formula; case; theory; result
the second transition state in the aqueous cleavage of the Hf-O bond of Hf(OH)3-OHf(OH)3 (a cluster model of HfO2) by H3PO4; "2 further explicit waters, etchant at 1 mol/L, a path on which the metal first binds the new group; at this point: H transfer"; ωB97M-V/SMD//B3LYP-D4; "WBI of the Hf–O bond to the leaving group 0.82; IAO atomic charge at the Hf centre 1.73 e; leaving O atom charge (IAO) -0.83 e"
the second intermediate in the aqueous cleavage of the Hf-O bond of Hf(OH)2F-OHf(OH)3 (a cluster model of HfO2) by H3PO4; "3 further explicit waters, etchant at 1 mol/L, a path on which the metal first binds the new group; at this point: with the bond whole and a new group other than water on the metal"; ωB97M-V/SMD//B3LYP-D4; "WBI of the Hf–O bond to the leaving group 0.45; leaving O atom charge (IAO) -0.81 e"
initial intermediate in aqueous-phase Hf–O bond breaking by HF2⁻ in the Hf(OH)3–OHf(OH)3 cluster model of HfO2; "6 further explicit waters, etchant at 1 mol/L, a path on which the metal first binds the new group; at this point: with the bond whole and a new group other than water on the metal"; ωB97M-V/SMD//B3LYP-D4; "WBI of the Hf–O bond to the leaving group 0.47; IAO atomic charge at the Hf centre 1.74 e; leaving O atom charge (IAO) -0.82 e; WBI(Hf–F, new bond) 0.62"
Hf-O acid hydrolysis TS with H3O⁺ in water, Hf(OH)3-OHf(OH)3 cluster model of HfO2; "2 further explicit waters, etchant at 1 mol/L, hydrolysis; at this point: Hf-O breaks"; ωB97M-V/SMD//B3LYP-D4; "WBI of the Hf–O bond to the leaving group 0.07; IAO atomic charge at the Hf centre 1.90 e; leaving O atom charge (IAO) -0.80 e"
intermediate in the aqueous cleavage of the Hf-O bond of HfF3-OHf(OH)3 (a cluster model of HfO2) by HF with H3O⁺; "3 further explicit waters, etchant at 1 mol/L, its parts already together, a path on which the metal first binds the new group; at this point: with the bond whole and a new group other than water on the metal"; ωB97M-V/SMD//B3LYP-D4; "WBI of the Hf–O bond to the leaving group 0.45; IAO atomic charge at the Hf centre 1.90 e; leaving O atom charge (IAO) -0.81 e"